Calculated properties

Q: What does HSE03 give for tetragonal Sc₂O (scandium oxide) (space group P4/nmm)?
A: The lowest optical phonon at the zone centre (negative if imaginary) is 162.8 cm⁻¹.

Q: What does r²SCAN give for WC-type ZrSe (space group P-6m2)?
A: The lowest optical phonon at the zone centre (negative if imaginary) is 227.3 cm⁻¹.

Q: What does WC give for tetragonal In₂SbTe (space group P4/mmm)?
A: The lowest optical phonon at the zone centre (negative if imaginary) is 25.26 cm⁻¹.

Task: estimate the GGA-PBEsol result for InZrF5 (space group Imm2).
Answer: lowest optical phonon at the zone centre (negative if imaginary) 28.28 cm⁻¹, mean electronic relative permittivity 2.528 and long-wavelength refractive index (mean over directions) 1.590

Q: What does GAM give for orthorhombic NaGaH₄ (sodium gallium hydride) (space group Cmcm)?
A: The lowest optical phonon at the zone centre (negative if imaginary) is 48.79 cm⁻¹, the mean electronic relative permittivity is 2.742 and the long-wavelength refractive index (mean over directions) is 1.656.

Task: estimate the PET-OMat-S (machine-learned potential) result for tetragonal NaTbO₂ (sodium terbium oxide) (space group I4₁/amd) (+0.5% isotropic strain within the (001) plane).
Answer: lowest optical phonon at the zone centre (negative if imaginary) 78.98 cm⁻¹

Q: What does HSE06+D3(BJ) give for trigonal TiSnS₂Te₂ (space group P3m1) (in the unit cell of ZrSnS₂Te₂)?
A: The lowest optical phonon at the zone centre (negative if imaginary) is 26.81 cm⁻¹.

Task: estimate the r²SCAN result for orthorhombic KRbAg₂O₄ (potassium rubidium silver oxide) (space group Amm2).
Answer: lowest optical phonon at the zone centre (negative if imaginary) 68.61 cm⁻¹, mean electronic relative permittivity 3.860 and long-wavelength refractive index (mean over directions) 1.965

Task: estimate the GGA-PBEsol result for tetragonal Mo₂TiC₃ (molybdenum titanium carbide) (space group I4/mmm).
Answer: lowest optical phonon at the zone centre (negative if imaginary) 141.9 cm⁻¹

Q: What does PBE0-1/3 give for Fr2TlGaCl6 (space group Fm-3m)?
A: The lowest optical phonon at the zone centre (negative if imaginary) is 24.05 cm⁻¹.

Task: estimate the GGA-PBEsol result for MgZr3 (space group Cmcm).
Answer: lowest optical phonon at the zone centre (negative if imaginary) 68.38 cm⁻¹, electron-phonon coupling constant λ 0.714 and electrons' mean free path at 300 K 1.742 nm

Task: estimate the GGA-PBEsol result for trigonal Sc₂AlF₉ (scandium aluminum fluoride) (space group P-3m1).
Answer: lowest optical phonon at the zone centre (negative if imaginary) 68.27 cm⁻¹, mean electronic relative permittivity 2.158, long-wavelength refractive index (mean over directions) 1.469 and birefringence (extraordinary less ordinary index) 0.001

Task: estimate the GGA-PBEsol result for rhombohedral Y₂InP (yttrium indium phosphide) (space group R-3m).
Answer: lowest optical phonon at the zone centre (negative if imaginary) 93.62 cm⁻¹, resistivity from phonons at 300 K (in the basal plane) 47.40 μΩ cm, resistivity from phonons at 300 K (along c) 71.33 μΩ cm, electron-phonon coupling constant λ 0.546 and electrons' mean free path at 300 K 4.105 nm

Task: estimate the HSE06 result for cubic Ca₆HfSe₂S₆ (space group Fm-3m).
Answer: lowest optical phonon at the zone centre (negative if imaginary) 84.48 cm⁻¹

Task: estimate the GGA-PBEsol result for BeCd3S2Se2 (space group R3m).
Answer: lowest optical phonon at the zone centre (negative if imaginary) 28.77 cm⁻¹

Q: What does PET-OMAD-S (machine-learned potential) give for galena (PbS) (space group Fm-3m) (-1% isotropic strain within the (111) plane)?
A: The lowest optical phonon at the zone centre (negative if imaginary) is 67.47 cm⁻¹.

Task: estimate the GGA-PBEsol result for rhombohedral Sn₄S₇Se (space group R3m) (P = 1.5 GPa).
Answer: lowest optical phonon at the zone centre (negative if imaginary) 53.54 cm⁻¹, mean lattice thermal conductivity at 300 K 6.017 W/(m K), lattice thermal conductivity across the c axis at 300 K 5.857 W/(m K), lattice thermal conductivity along the c axis at 300 K 6.337 W/(m K) and mean lattice thermal conductivity at 300 K with a single isotope of each element 6.119 W/(m K)

Q: What does GGA-PBEsol give for tetragonal TmBi₂Se₄Br (space group P4/mmm)?
A: The lowest optical phonon at the zone centre (negative if imaginary) is -44.05 cm⁻¹.

Task: estimate the PET-OMat-S (machine-learned potential) result for orthorhombic Nb₄Co intermetallic (space group Fmmm).
Answer: lowest optical phonon at the zone centre (negative if imaginary) 74.61 cm⁻¹

Task: estimate the r²SCAN result for rhombohedral Ti₃C (titanium carbide) (space group R-3c).
Answer: lowest optical phonon at the zone centre (negative if imaginary) -72.26 cm⁻¹

Q: What does PET-OMat-S (machine-learned potential) give for hexagonal Ni₃InSn₂ intermetallic (space group P6/mmm)?
A: The lowest optical phonon at the zone centre (negative if imaginary) is 80.41 cm⁻¹.

Q: What does GGA-PBEsol give for orthorhombic In₂Ga₄AlP₇ (indium gallium aluminum phosphide) (space group Imm2)?
A: The lowest optical phonon at the zone centre (negative if imaginary) is 50.26 cm⁻¹.

Task: estimate the PET-OMat-S (machine-learned potential) result for beta-Sn (-1.2% axial strain in the [100] direction).
Answer: lowest optical phonon at the zone centre (negative if imaginary) 58.30 cm⁻¹

Q: What does SevenNet-l3i5 (machine-learned potential) give for D022 VPd₃?
A: The lowest optical phonon at the zone centre (negative if imaginary) is 116.7 cm⁻¹.

Task: estimate the HSE06 result for Ba2FeAgO6 (space group Fm-3m) (remark: not the ground state).
Answer: lowest optical phonon at the zone centre (negative if imaginary) -142.4 cm⁻¹

Q: What does HSE06 give for tetragonal Nb₃Cu₂ intermetallic (space group I4/mmm) (P = 4 GPa)?
A: The lowest optical phonon at the zone centre (negative if imaginary) is 103.1 cm⁻¹.

Task: estimate the PET-MAD-S 1.6 (machine-learned potential) result for orthorhombic Cu₂GeTe₃ (space group Imm2) (-2% isotropic strain within the (010) plane).
Answer: lowest optical phonon at the zone centre (negative if imaginary) 50.93 cm⁻¹

Q: What does MACE-MPA-0 (machine-learned potential) give for tetragonal PtCo₂Al intermetallic (space group I-4m2)?
A: The lowest optical phonon at the zone centre (negative if imaginary) is 117.7 cm⁻¹.

Task: estimate the PET-OMat-S (machine-learned potential) result for orthorhombic Y₂NiZnSi₂ (yttrium nickel zinc silicide) (space group Pmm2) (P = 2.5 GPa).
Answer: lowest optical phonon at the zone centre (negative if imaginary) 114.4 cm⁻¹

Q: What does PET-OMAD-S (machine-learned potential) give for orthorhombic Sc₂ZrN₃ (scandium zirconium nitride) (space group Immm)?
A: The lowest optical phonon at the zone centre (negative if imaginary) is 217.6 cm⁻¹.

Q: What does rVV10 give for monoclinic Ba₂Ca₂IBr₇ (space group Cm)?
A: The lowest optical phonon at the zone centre (negative if imaginary) is 14.25 cm⁻¹.

Task: estimate the N12 result for Eu2FeH6 (space group Fm-3m).
Answer: lowest optical phonon at the zone centre (negative if imaginary) 112.3 cm⁻¹